First-principles data

formula, symmetry, method, c33 [GPa], c44 [GPa], ħω_p (directional average) [eV], free-carrier plasma energy in the ab plane [eV], c-axis Drude plasma frequency [eV], ρ0λ averaged over transport directions [10⁻¹⁶ Ω m²]
Y4AgIn, P4/mmm, DFT-PBEsol, 78.35, 46.87, 2.568, 2.978, 1.430, 21.22
MgRuAs, P4/nmm, DFT-PBEsol, 176.4, 19.47, 3.871, 4.397, 2.507, 13.29